| Compound | Symmetry | System | Functional | Remark | Result |
|---|---|---|---|---|---|
| Sr-W co-doped m-ZrO₂ (P21/c), 6.25 cat% Sr and 6.25 cat% W | - | zero stress, one Zr₂₈Sr₂W₂O₆₄ special quasirandom structure (SQS) | DFT-PBEsol | not checked against measurements | smallest pseudocubic lattice constant 5.151 Å; intermediate edge length of the pseudocubic cell 5.235 Å; longest pseudocubic axis 5.303 Å |
| Al₇BN₈ | Cm, no. 8 | Pb atom occupying a B lattice site (Pb_B), ordered phase of the alloy | DD-RSH-CAM | this method missed its lab check | upper limit of the stable charge-state range 1 e; lowest charge state that is stable -1 e |
| BN | F4̄3m, no. 216 | pair made of a S atom occupying a N lattice site and a C atom occupying a N lattice site (S_N–C_N), defect charge of 0 | DFT-r2SCAN | such values missed their lab check | initial-state EB(defective) − EB(pristine) for N 1s, averaged over 2 atoms 2.9 Å from the defect center -0.20 eV; initial-state N 1s core-level binding energy shift relative to the pristine crystal, averaged over 4 atoms at 3.4 Å from the defect center (lower value of 2 inequivalent site types at that distance) -0.29 eV; initial-state N 1s core-level binding energy shift relative to the pristine crystal, averaged over 2 atoms at 3.4 Å from the defect center (higher value of 2 inequivalent site types at that distance) 0.34 eV; N 1s EB(defective) − EB(pristine) in the initial-state picture for an atom 3.8 Å from the defect centre -0.34 eV; N 1s EB(defective) − EB(pristine) in the initial-state picture for an atom 3.9 Å from the defect centre 0.34 eV |
| bare Co(0001) | - | reaction NMe2* + H* → HNMe2 (ligand's removal by adsorbed hydrogen; following HNMe2 → NMe2* + H*), 0.84 nm² cell | transition-state theory on r2SCAN+rVV10 | not checked against measurements | lg(k/s⁻¹) at 100 °C -3.5; lg(k/s⁻¹) at 200 °C 0.0; lg(k/s⁻¹) at 300 °C 2.4; lg(k/s⁻¹) at 400 °C 4.0 |
| unsupported (101) nanosheet comprising 6 cationic layers of t-HfO₂ (P42/nmc) | - | indexed on a 3.6 × 3.6 × 5.2 Å cell, with 2 H2O taken up on each face, doped with 1 Si for Hf per 45 Å² cell, dopants in the middle layers | PBEsol on r2SCAN+rVV10 geometries | not checked against measurements; sensitive to the arrangement of H; its sign can depend on which middle layer the dopants took | change in vacuum level difference upon doping (initially higher-E_vac face minus initially lower-E_vac face) -0.15 eV |
| non-crystalline In–Ga–Zn oxide with [In]:[Ga]:[Zn] = 2:1:3 | - | O atom (neighbours Zn at 1.94 Å (which has 5 O), Zn at 1.94 Å (4 O), In at 2.15 Å (6 O), In at 2.28 Å (5 O)), undefected host, quenched structure no. 4, broadening width 1 eV, energies corrected to reproduce the experimental peak in ZnO | LAK with a full core hole on r2SCAN geometries | such values missed their lab check; a learned potential made the glass | O K-edge onset energy (σ = 0.25 Mb) 531.82 eV; centroid energy of the O K-edge absorption spectrum between 528 and 548 eV 538.52 eV; position of the 1st of 2 absorption peaks at the O K edge 533.3 eV; E_peak (O K-edge XAS, 2nd of 2 peaks) 537.4 eV |
| wurtzite AlN | - | pair made of a Zr atom occupying an Al lattice site and an Y atom occupying an Al lattice site (Zr_Al–Y_Al), charge 0, spin 1/2, about Cs symmetry, nucleus: Zr with 5 N at 2.05 to 2.72 Å, part of the defect and with the most spin | DD-PBE0 on HSE06 geometries | not checked against measurements; the sign means little, as η is near 1 | quadrupolar coupling constant of ⁹¹Zr 13.0 MHz |
| InAs | F4̄3m, no. 216 | sheared along [112̄] on (111) with all other stress components relaxed to a constant 2 GPa hydrostatic tension, stress and strain in excess of their hydrostatic values | DFT-r2SCAN | - | d(In–As) of the most stretched bond at shear strain γ = 17.5% 2.704 Å; d(In–As) of the most stretched bond at shear strain γ = 21% 2.713 Å; d(In–As) of the most stretched bond at shear strain γ = 24.5% 2.724 Å; d(In–As) of the most stretched bond at shear strain γ = 28% 2.734 Å; d(In–As) of the most stretched bond at shear strain γ = 31.5% 2.746 Å; d(In–As) of the most stretched bond at shear strain γ = 35% 2.758 Å |